Simulation summary

rhombohedral InMg5 [R32], at the lattice parameters of Mg5Au; PBEsol (remark: doubtful); density of states N(E) averaged over approximately EF ± 0.2 eV: 0.397 states/eV per atom